DFT results

Task: estimate the HSE06 on r2SCAN geometries result for an H atom (of a hydroxyl; nearest O at 0.990 and 1.84 Å; its O has Zn at 2.02 Å (which has 4 O), In at 2.17 Å (5 O), In at 2.32 Å (5 O)) at interstitial H (charge -1; as a hydroxyl; nearest metals In at 2.5 Å, Zn at 2.6 Å, In at 2.6 Å, Ga at 2.8 Å and Zn at 2.8 Å) in a-InGaZnO4 model prepared by cooling at 3 K/ps (remark: such values missed their lab check, which had only other elements; a learned potential made the glass; it may ionize in a larger cell; metals trap two of the electrons, and in HSE06 such forms are almost never as stable as charge +1).
Answer: C_Q(²H) 0.222 MHz and asymmetry ηQ of the quadrupole coupling tensor 0.04

Q: What does LAK on r2SCAN geometries give for an H atom (of a hydroxyl; nearest O at 1.019 and 1.59 Å; its O has Ga at 1.83 Å (which has 4 O), Ga at 1.93 Å (5 O)) at interstitial H (charge -1; as a hydroxyl; nearest metals Ga at 2.2 Å, Ga at 2.7 Å, Ga at 3.0 Å, Ga at 3.2 Å and Ga at 3.3 Å) in amorphous Ga2O3 (remark: such values missed their lab check, which had only other elements; a learned potential made the glass; metals trap two of the electrons, and in HSE06 such forms are almost never as stable as charge +1; includes a lasting rearrangement of the glass)?
A: The C_Q(²H) is 0.162 MHz and the asymmetry ηQ of the quadrupole coupling tensor is 0.11.

Task: estimate the HSE06 on r2SCAN geometries result for an H atom (neighbours Zn at 1.64 Å (which has 3 O), Zn at 1.78 Å (3 O), Zn at 1.95 Å (3 O); nearest O at 2.68 and 2.78 Å) at interstitial H (charge -1; as H on metal; nearest metals Zn at 1.6 Å, Zn at 1.8 Å, Zn at 1.9 Å, Zn at 3.3 Å and Zn at 3.4 Å) in amorphous Ga-Zn oxide (Ga:Zn = 1:5) (remark: such values missed their lab check, which had only other elements; a learned potential made the glass; usually not the lowest form at this charge).
Answer: C_Q(²H) 0.060 MHz and asymmetry ηQ of the quadrupole coupling tensor 0.45

Task: estimate the HSE06 on r2SCAN geometries result for an H atom (neighbours Ga at 1.60 Å (which has 3 O), Zn at 1.96 Å (4 O); nearest O at 2.34 and 2.46 Å) at interstitial H (charge -1; as H on metal; nearest metals Ga at 1.6 Å, Zn at 2.0 Å, In at 2.7 Å, Zn at 3.0 Å and Zn at 3.3 Å) in non-crystalline In–Ga–Zn oxide with [In]:[Ga]:[Zn] = 4:2:3 (remark: such values missed their lab check, which had only other elements; a learned potential made the glass; usually not the lowest form at this charge).
Answer: C_Q(²H) 0.060 MHz and asymmetry ηQ of the quadrupole coupling tensor 0.43

Task: estimate the DFT-r2SCAN result for an H atom (neighbours In at 1.79 Å (which has 4 O), Zn at 1.92 Å (4 O); nearest O at 2.52 and 2.75 Å) at an O vacancy holding two H (charge +2; as one H on metal and a hydroxyl; the missing O was bonded to 2 In and 1 Zn; nearest metals In at 1.9 Å, Zn at 2.3 Å, In at 2.6 Å, Ga at 2.9 Å and Ga at 3.3 Å) in non-crystalline In–Ga–Zn oxide with [In]:[Ga]:[Zn] = 3:2:1 (remark: such values missed their lab check, which had only other elements; a learned potential made the glass).
Answer: C_Q(²H) 0.065 MHz and asymmetry ηQ of the quadrupole coupling tensor 0.12

Q: What does LAK on r2SCAN geometries give for an H atom (of a hydroxyl; nearest O at 1.001 and 1.64 Å; its O has In at 2.18 Å (which has 5 O), In at 2.19 Å (5 O), In at 2.29 Å (7 O)) at interstitial H (charge +1; as a hydroxyl; nearest metals In at 2.5 Å, In at 2.5 Å, In at 2.7 Å, In at 2.8 Å and In at 2.9 Å) in amorphous In2O3 (remark: such values missed their lab check, which had only other elements; a learned potential made the glass)?
A: The C_Q(²H) is 0.182 MHz and the asymmetry ηQ of the quadrupole coupling tensor is 0.06.

Q: What does HSE06 on r2SCAN geometries give for an H atom (of a hydroxyl; nearest O at 0.986 and 1.85 Å; its O has Zn at 2.04 Å (which has 4 O), In at 2.19 Å (6 O), In at 2.33 Å (5 O)) at interstitial H (charge -1; as a hydroxyl; nearest metals Zn at 2.5 Å, In at 2.7 Å, Ga at 2.8 Å, In at 2.8 Å and In at 3.0 Å) in non-crystalline In–Ga–Zn oxide with [In]:[Ga]:[Zn] = 1:3:2 (remark: such values missed their lab check, which had only other elements; a learned potential made the glass; metals trap two of the electrons, and in HSE06 such forms are almost never as stable as charge +1; includes a lasting rearrangement of the glass)?
A: The C_Q(²H) is 0.231 MHz and the asymmetry ηQ of the quadrupole coupling tensor is 0.03.

Q: What does HSE06 on r2SCAN geometries give for an H atom (of a hydroxyl; nearest O at 1.011 and 1.54 Å; its O has Zn at 2.00 Å (which has 4 O), In at 2.18 Å (6 O), In at 2.26 Å (6 O)) at interstitial H (charge +1; as a hydroxyl; nearest metals Zn at 2.3 Å, In at 2.6 Å, In at 2.7 Å, In at 2.8 Å and In at 2.8 Å) in In-Zn-O in the amorphous phase (In:Zn at. ratio 2:1) (remark: such values missed their lab check, which had only other elements; a learned potential made the glass)?
A: The C_Q(²H) is 0.166 MHz and the asymmetry ηQ of the quadrupole coupling tensor is 0.09.

Q: What does HSE06 on r2SCAN geometries give for an H atom (of a hydroxyl; nearest O at 0.975 and 2.15 Å; its O has Zn at 2.02 Å (which has 4 O), In at 2.30 Å (5 O), In at 2.55 Å (6 O)) at interstitial H (charge -1; as a hydroxyl; nearest metals Zn at 2.6 Å, In at 2.6 Å, Zn at 3.0 Å, In at 3.0 Å and In at 3.2 Å) in amorphous In-Ga-Zn oxide (In:Ga:Zn = 5:1:3) (remark: such values missed their lab check, which had only other elements; a learned potential made the glass; it may ionize in a larger cell; metals trap two of the electrons, and in HSE06 such forms are almost never as stable as charge +1; includes a lasting rearrangement of the glass)?
A: The C_Q(²H) is 0.274 MHz and the asymmetry ηQ of the quadrupole coupling tensor is 0.01.

Q: What does HSE06 on r2SCAN geometries give for an H atom (neighbours Zn at 1.85 Å (which has 3 O), In at 1.87 Å (5 O); nearest O at 2.60 and 2.68 Å; H at 2.28 Å) at an O vacancy holding two H (charge 0; as two H on metals; the missing O was bonded to 4 In and 1 Zn; nearest metals Zn at 1.7 Å, In at 2.4 Å, In at 2.6 Å, In at 2.7 Å and In at 2.7 Å) in In-Zn-O in the amorphous phase (In:Zn at. ratio 5:1) (remark: such values missed their lab check, which had only other elements; a learned potential made the glass)?
A: The C_Q(²H) is 0.038 MHz and the asymmetry ηQ of the quadrupole coupling tensor is 0.67.

Task: estimate the HSE06 on r2SCAN geometries result for an H atom (neighbours In at 1.83 Å (which has 4 O), In at 2.10 Å (4 O); nearest O at 2.75 and 2.87 Å) at an O vacancy holding one H (charge +1; as H on metal; the missing O was bonded to 3 In; nearest metals In at 2.1 Å, In at 2.1 Å, In at 2.6 Å, In at 3.3 Å and Zn at 3.5 Å) in amorphous In-Ga-Zn oxide (In:Ga:Zn = 2:1:2) (remark: such values missed their lab check, which had only other elements; a learned potential made the glass).
Answer: C_Q(²H) 0.057 MHz and asymmetry ηQ of the quadrupole coupling tensor 0.17

Task: estimate the DFT-r2SCAN result for an H atom (neighbours Zn at 1.62 Å (which has 4 O), In at 2.07 Å (5 O); nearest O at 2.56 and 2.61 Å) at interstitial H (charge -1; as H on metal; nearest metals Zn at 1.6 Å, In at 2.1 Å, Zn at 2.6 Å, Zn at 3.2 Å and Zn at 3.2 Å) in In-Zn-O in the amorphous phase (In:Zn at. ratio 1:5) (remark: such values missed their lab check, which had only other elements; a learned potential made the glass; usually not the lowest form at this charge).
Answer: C_Q(²H) 0.048 MHz and asymmetry ηQ of the quadrupole coupling tensor 0.54

Task: estimate the LAK on r2SCAN geometries result for an H atom (neighbours In at 1.86 Å (which has 5 O), In at 1.94 Å (5 O); nearest O at 2.63 and 2.73 Å) at interstitial H (charge -1; as H on metal; nearest metals In at 1.9 Å, In at 1.9 Å, In at 3.1 Å, Zn at 3.1 Å and Zn at 3.2 Å) in amorphous In-Zn oxide (In:Zn = 1:2) (remark: such values missed their lab check, which had only other elements; a learned potential made the glass; usually not the lowest form at this charge).
Answer: C_Q(²H) 0.073 MHz and asymmetry ηQ of the quadrupole coupling tensor 0.08

Task: estimate the HSE06 on r2SCAN geometries result for an H atom (of a hydroxyl; nearest O at 0.997 and 1.78 Å; its O has In at 2.10 Å (which has 5 O), In at 2.17 Å (5 O), In at 2.27 Å (6 O)) at interstitial H (charge +1; as a hydroxyl; nearest metals In at 2.4 Å, In at 2.5 Å, Ga at 2.6 Å, In at 2.8 Å and In at 3.0 Å) in amorphous In-Ga-Zn oxide (In:Ga:Zn = 2:1:1) (remark: such values missed their lab check, which had only other elements; a learned potential made the glass).
Answer: C_Q(²H) 0.202 MHz and asymmetry ηQ of the quadrupole coupling tensor 0.10

Q: What does DFT-r2SCAN give for an H atom (of a hydroxyl; nearest O at 0.974 and 2.09 Å; its O has Zn at 2.16 Å (which has 6 O), In at 2.19 Å (5 O), Zn at 2.28 Å (5 O)) at interstitial H (charge -1; as a hydroxyl; nearest metals Zn at 2.5 Å, Zn at 2.5 Å, Zn at 2.6 Å, In at 2.7 Å and In at 2.7 Å) in non-crystalline In–Ga–Zn oxide with [In]:[Ga]:[Zn] = 2:1:3 (remark: such values missed their lab check, which had only other elements; a learned potential made the glass; metals trap two of the electrons, and in HSE06 such forms are almost never as stable as charge +1; includes a lasting rearrangement of the glass)?
A: The C_Q(²H) is 0.270 MHz and the asymmetry ηQ of the quadrupole coupling tensor is 0.04.

Task: estimate the LAK on r2SCAN geometries result for an H atom (neighbours In at 1.81 Å (which has 4 O); nearest O at 2.55 and 2.66 Å) at an O vacancy holding one H (charge +1; as H on metal; the missing O was bonded to 3 In and 1 Ga; nearest metals In at 1.9 Å, In at 2.5 Å, In at 2.6 Å, Ga at 2.7 Å and Zn at 3.0 Å) in non-crystalline In–Ga–Zn oxide with [In]:[Ga]:[Zn] = 1:2:1 (remark: such values missed their lab check, which had only other elements; a learned potential made the glass; includes a lasting rearrangement of the glass).
Answer: C_Q(²H) 0.056 MHz and asymmetry ηQ of the quadrupole coupling tensor 0.12

Task: estimate the HSE06 on r2SCAN geometries result for an H atom (neighbours Zn at 1.75 Å (which has 3 O), Ga at 1.76 Å (3 O); nearest O at 2.45 and 2.50 Å) at an O vacancy holding one H (charge -1; as H on metal; the missing O was bonded to 2 Ga and 2 Zn; nearest metals Ga at 1.1 Å, Ga at 1.7 Å, Zn at 2.5 Å, Ga at 3.2 Å and Zn at 3.4 Å) in Ga-Zn-O in the amorphous phase (Ga:Zn at. ratio 2:1) (remark: such values missed their lab check, which had only other elements; a learned potential made the glass; metals trap two of the electrons, and in HSE06 such forms are almost never as stable as charge +1; includes a lasting rearrangement of the glass).
Answer: C_Q(²H) 0.052 MHz and asymmetry ηQ of the quadrupole coupling tensor 0.57

Q: What does HSE06 on r2SCAN geometries give for an H atom (neighbours Zn at 1.65 Å (which has 3 O), Zn at 1.66 Å (4 O), Ga at 2.18 Å (3 O); nearest O at 2.54 and 2.58 Å) at an O vacancy holding one H (charge -1; as H on metal; the missing O was bonded to 2 Ga and 1 Zn; nearest metals Ga at 1.6 Å, Ga at 1.7 Å, Zn at 2.1 Å, Zn at 2.6 Å and Zn at 3.5 Å) in amorphous Ga-Zn oxide (Ga:Zn = 1:2) (remark: such values missed their lab check, which had only other elements; a learned potential made the glass; metals trap two of the electrons, and in HSE06 such forms are almost never as stable as charge +1)?
A: The C_Q(²H) is -0.053 MHz and the asymmetry ηQ of the quadrupole coupling tensor is 0.75.

Q: What does HSE06 on r2SCAN geometries give for an H atom (neighbours In at 1.80 Å (which has 3 O), In at 2.10 Å (5 O); nearest O at 2.67 and 2.69 Å) at an O vacancy holding two H (charge 0; as two H on metals; the missing O was bonded to 2 In and 1 Ga; nearest metals In at 1.8 Å, Ga at 2.1 Å, In at 2.4 Å, Ga at 3.1 Å and Zn at 3.4 Å) in non-crystalline In–Ga–Zn oxide with [In]:[Ga]:[Zn] = 3:1:2 (remark: such values missed their lab check, which had only other elements; a learned potential made the glass; includes a lasting rearrangement of the glass)?
A: The C_Q(²H) is 0.060 MHz and the asymmetry ηQ of the quadrupole coupling tensor is 0.19.

Task: estimate the DFT-r2SCAN result for an H atom (neighbours Ga at 1.62 Å (which has 3 O), In at 2.01 Å (5 O); nearest O at 2.65 and 2.71 Å) at an O vacancy holding one H (charge +1; as H on metal; the missing O was bonded to 1 In and 2 Ga; nearest metals Ga at 1.7 Å, In at 2.2 Å, Ga at 2.8 Å, In at 3.4 Å and Ga at 3.6 Å) in In-Ga-O in the amorphous phase (In:Ga at. ratio 1:1) (remark: such values missed their lab check, which had only other elements; a learned potential made the glass; includes a lasting rearrangement of the glass).
Answer: C_Q(²H) 0.081 MHz and asymmetry ηQ of the quadrupole coupling tensor 0.17

Q: What does HSE06 on r2SCAN geometries give for an H atom (of a hydroxyl; nearest O at 0.993 and 1.77 Å; its O has Ga at 2.00 Å (which has 6 O), In at 2.18 Å (6 O), In at 2.51 Å (6 O)) at interstitial H (charge +1; as a hydroxyl; nearest metals Ga at 2.4 Å, In at 2.6 Å, In at 2.6 Å, In at 2.9 Å and Ga at 3.2 Å) in non-crystalline In–Ga–Zn oxide with [In]:[Ga]:[Zn] = 4:1:1 (remark: such values missed their lab check, which had only other elements; a learned potential made the glass)?
A: The C_Q(²H) is 0.211 MHz and the asymmetry ηQ of the quadrupole coupling tensor is 0.04.

Task: estimate the DFT-r2SCAN result for an H atom (of a hydroxyl; nearest O at 0.988 and 1.71 Å; its O has In at 2.17 Å (which has 6 O), In at 2.24 Å (6 O), In at 2.28 Å (6 O)) at interstitial H (charge +1; as a hydroxyl; nearest metals In at 2.3 Å, Ga at 2.6 Å, In at 2.6 Å, In at 2.7 Å and Ga at 2.9 Å) in non-crystalline In–Ga–Zn oxide with [In]:[Ga]:[Zn] = 2:2:1 (remark: such values missed their lab check, which had only other elements; a learned potential made the glass).
Answer: C_Q(²H) 0.223 MHz and asymmetry ηQ of the quadrupole coupling tensor 0.04

Q: What does DFT-r2SCAN give for an H atom (neighbours Zn at 1.65 Å (which has 3 O), In at 1.90 Å (4 O); nearest O at 2.77 and 2.78 Å) at an O vacancy holding one H (charge +1; as H on metal; the missing O was bonded to 1 In and 3 Zn; nearest metals Zn at 1.8 Å, In at 2.1 Å, Zn at 2.3 Å, Zn at 2.5 Å and Zn at 3.6 Å) in non-crystalline In–Ga–Zn oxide with [In]:[Ga]:[Zn] = 1:1:2 (remark: such values missed their lab check, which had only other elements; a learned potential made the glass)?
A: The C_Q(²H) is 0.054 MHz and the asymmetry ηQ of the quadrupole coupling tensor is 0.50.

Q: What does LAK on r2SCAN geometries give for an H atom (of a hydroxyl; nearest O at 1.002 and 1.61 Å; its O has Zn at 2.02 Å (which has 4 O), In at 2.20 Å (6 O), In at 2.26 Å (6 O)) at interstitial H (charge -1; as a hydroxyl; nearest metals Zn at 2.4 Å, Zn at 2.7 Å, In at 2.7 Å, In at 2.7 Å and In at 2.8 Å) in non-crystalline In–Ga–Zn oxide with [In]:[Ga]:[Zn] = 1:3:6 (remark: such values missed their lab check, which had only other elements; a learned potential made the glass; metals trap two of the electrons, and in HSE06 such forms are almost never as stable as charge +1; includes a lasting rearrangement of the glass)?
A: The C_Q(²H) is 0.182 MHz and the asymmetry ηQ of the quadrupole coupling tensor is 0.05.

Q: What does DFT-r2SCAN give for an H atom (neighbours Ga at 1.53 Å (which has 3 O); nearest O at 2.46 and 2.48 Å) at interstitial H (charge -1; as H on metal; nearest metals Ga at 1.5 Å, Ga at 2.3 Å, Zn at 2.5 Å, Zn at 3.0 Å and Ga at 3.1 Å) in non-crystalline In–Ga–Zn oxide with [In]:[Ga]:[Zn] = 1:1:4 (remark: such values missed their lab check, which had only other elements; a learned potential made the glass; usually not the lowest form at this charge)?
A: The C_Q(²H) is 0.084 MHz and the asymmetry ηQ of the quadrupole coupling tensor is 0.06.

Task: estimate the LAK on r2SCAN geometries result for an H atom (neighbours Ga at 1.55 Å (which has 3 O), Zn at 1.93 Å (4 O), Zn at 2.15 Å (4 O); nearest O at 2.33 and 2.37 Å) at an O vacancy holding one H (charge -1; as H on metal; the missing O was bonded to 2 Ga and 2 Zn; nearest metals Ga at 1.4 Å, Ga at 1.7 Å, Ga at 2.1 Å, Ga at 3.0 Å and Ga at 3.6 Å) in Ga-Zn-O in the amorphous phase (Ga:Zn at. ratio 5:1) (remark: such values missed their lab check, which had only other elements; a learned potential made the glass; metals trap two of the electrons, and in HSE06 such forms are almost never as stable as charge +1).
Answer: C_Q(²H) 0.088 MHz and asymmetry ηQ of the quadrupole coupling tensor 0.23

Q: What does HSE06 on r2SCAN geometries give for an H atom (neighbours In at 1.90 Å (which has 5 O), In at 2.25 Å (4 O); nearest O at 2.71 and 2.80 Å) at an O vacancy holding one H (charge +1; as H on metal; the missing O was bonded to 3 In; nearest metals In at 2.1 Å, In at 2.3 Å, In at 2.4 Å, In at 2.9 Å and Zn at 3.2 Å) in non-crystalline In–Ga–Zn oxide with [In]:[Ga]:[Zn] = 10:1:1 (remark: such values missed their lab check, which had only other elements; a learned potential made the glass)?
A: The C_Q(²H) is 0.033 MHz and the asymmetry ηQ of the quadrupole coupling tensor is 0.65.

Task: estimate the DFT-r2SCAN result for an H atom (neighbours Ga at 1.57 Å (which has 4 O); nearest O at 2.56 and 2.74 Å; H at 2.10 Å) at an O vacancy holding two H (charge 0; as two H on metals; the missing O was bonded to 1 In and 2 Ga; nearest metals Ga at 2.1 Å, Ga at 2.4 Å, In at 2.5 Å, Ga at 2.9 Å and Ga at 3.3 Å) in amorphous In-Ga-Zn oxide (In:Ga:Zn = 1:4:1) (remark: such values missed their lab check, which had only other elements; a learned potential made the glass).
Answer: C_Q(²H) 0.069 MHz and asymmetry ηQ of the quadrupole coupling tensor 0.08

Task: estimate the LAK on r2SCAN geometries result for an H atom (of a hydroxyl; nearest O at 0.969 and 2.25 Å; its O has Ga at 2.01 Å (which has 5 O), Ga at 2.10 Å (5 O), Ga at 2.17 Å (5 O)) at an O vacancy holding two H (charge +2; as one H on metal and a hydroxyl; the missing O was bonded to 1 In and 2 Ga; nearest metals Ga at 2.0 Å, In at 2.0 Å, Ga at 2.5 Å, Zn at 3.5 Å and Ga at 3.5 Å) in non-crystalline In–Ga–Zn oxide with [In]:[Ga]:[Zn] = 2:3:1 (remark: such values missed their lab check, which had only other elements; a learned potential made the glass).
Answer: C_Q(²H) 0.287 MHz and asymmetry ηQ of the quadrupole coupling tensor 0.03